DFT results

According to PET-OMat-S+D3(BJ) (machine-learned potential), orthorhombic Sb2SeSI2 [Pmc21] has a Hill shear modulus of 11.63 GPa, a VRH Young's modulus of 29.59 GPa, a max. Γ phonon freq. (computed cell) of 293.6 cm-1, a mixing energy relative to SbSeI and SbSI in the Pnma structure of 4.480 meV atom⁻¹ and an isotropic Poisson ratio (VRH) of 0.272.

According to SevenNet-l3i5 (machine-learned potential), tetragonal In2Ni3LiMg2 [P-4m2] has a Hill shear modulus of 23.29 GPa, a VRH Young's modulus of 64.21 GPa, a max. Γ phonon freq. (computed cell) of 387.3 cm-1, a mixing energy relative to MgNi2In and MgLi2In in the Fm-3m structure of -22.21 meV atom⁻¹, an isotropic Poisson ratio (VRH) of 0.379 and a longitudinal sound speed in the polycrystalline material of 4.366 km/s.

According to MACE-MPA-0 (machine-learned potential), triclinic AlSc3Ga4O12 [P1] has a Hill shear modulus of 57.49 GPa, a VRH Young's modulus of 151.7 GPa, a max. Γ phonon freq. (computed cell) of 715.8 cm-1, a mixing energy relative to GaAlO3 and GaScO3 in the Cm structure of -20.19 meV atom⁻¹, an isotropic Poisson ratio (VRH) of 0.320 and a longitudinal sound speed in the polycrystalline material of 6.942 km/s.

According to MACE-MPA-0 (machine-learned potential), monoclinic GaIn3PAs2Sb [Pm] has a Hill shear modulus of 22.49 GPa, a VRH Young's modulus of 59.09 GPa, a max. Γ phonon freq. (computed cell) of 298.4 cm-1, a mixing energy relative to Ga4PAs2Sb and In4PAs2Sb in the Pm structure of -6.636 meV atom⁻¹, an isotropic Poisson ratio (VRH) of 0.314 and an empirically estimated Vickers hardness of 3.396 GPa.